Simulation summary

At the GGA-PBEsol level, Sn substituting for Sb in Ba3Sb2P (space group P-62m) (12.5% Sn) (remark: doubtful: the moment doesn't fit the electron count, so bands are partly filled on this k-mesh) shows a total spin moment per cell of 0.778 μ_B and a maximum local spin moment of 0.159 μ_B.

According to r²SCAN, a neutral C-site vacancy (V_C) in CCsO3 (space group R-3c) (supercell of 40 atoms) (remark: doubtful) has a total spin moment per cell of 6 μ_B.

According to r2SCAN+rVV10, Re replacing Cu (Re_Cu) in triclinic copper tungstate (space group P-1) (substituted fraction x = 1/4) (remark: not the ground state) has a total spin moment per cell of 4 μ_B.

According to GGA-PBEsol, Cs replacing Ba (Cs_Ba) (6-fold site) in barium molybdenum oxide (Ba3MoO6) (space group P21/c) (substituted fraction x = 1/12) has a total spin moment per cell of 1 μ_B and a maximum local spin moment of 0.278 μ_B.

At the r²SCAN level, a neutral Cd-site vacancy (V_Cd) in magnesium cadmium zinc oxide (MgCdZn2O4) (space group Cmmm) (supercell of 32 atoms) shows a total spin moment per cell of 1.993 μ_B and a maximum local spin moment of 0.162 μ_B.

At the rVV10 level, In substituting for Cd in CdSnZn2O4 (space group Pm) (1 in 4) (remark: doubtful: the moment doesn't fit the electron count, so bands are partly filled on this k-mesh) shows a total spin moment per cell of 0.629 μ_B and a maximum local spin moment of 0.047 μ_B.

At the r²SCAN level, Mo substituting for Ge in α-quartz GeO2 (space group P3121) (1 in 9) shows a total spin moment per cell of 2 μ_B.

According to r²SCAN, Zr replacing Bi (Zr_Bi) in AgBiP2S6 (space group P-1) (substituted fraction x = 1/4) has a total spin moment per cell of 1 μ_B and a maximum local spin moment of 0.517 μ_B.

At the r²SCAN level, O substituting for F (site 1 of 5) in NaZr2TiF11 (space group C2/m) (1 in 22) shows a total spin moment per cell of 3 μ_B and a maximum local spin moment of 1.137 μ_B.

According to GGA-PBEsol, P substituting for S (next to 4 Cd) in Cd3Hg2ZnS6 (space group P3m1) (1 in 18) (remark: doubtful) has a total spin moment per cell of 0.325 μ_B and a maximum local spin moment of 0.076 μ_B.

According to rMGGAC, Pb replacing Ag (Pb_Ag) (site 1 of 3) in silver tantalum niobium telluride (Ag6TaNbTe8) (space group P-4m2) (substituted fraction x = 1/12) has a total spin moment per cell of 0.996 μ_B and a maximum local spin moment of 0.491 μ_B.

According to r2SCAN+rVV10, Mo replacing Sr (Mo_Sr) (12-fold site) in Ruddlesden–Popper O7Sr3Ti2 (doped with 8.33% molybdenum) has a total spin moment per cell of 4 μ_B and a maximum local spin moment of 2.711 μ_B.

At the LDA level, neutral antisite Ga on the P sublattice (Ga_P) (next to 4 In) in indium gallium phosphide (In2GaP3) (space group Pmn21) (supercell of 24 atoms) (remark: doubtful) shows a total spin moment per cell of 0.000 μ_B.

According to r2SCAN+D3(BJ)-ATM, a neutral In-site vacancy (V_In) (site 2 of 5) in As4Ga2In5P3 (space group Cm) (supercell of 42 atoms) (remark: doubtful: the moment doesn't fit the electron count, so bands are partly filled on this k-mesh) has a total spin moment per cell of 0.777 μ_B and a maximum local spin moment of 0.249 μ_B.

At the r²SCAN level, P replacing O (P_O) (2-fold site) in shcherbinaite (vanadium pentoxide) (substituted fraction x = 1/20) shows a total spin moment per cell of 3 μ_B and a maximum local spin moment of 0.712 μ_B.

At the r2SCAN+D4 level, Sb substituting for Se (site 2 of 2) in SeS (space group P212121) (1 in 16) shows a total spin moment per cell of 1 μ_B and a maximum local spin moment of 0.272 μ_B.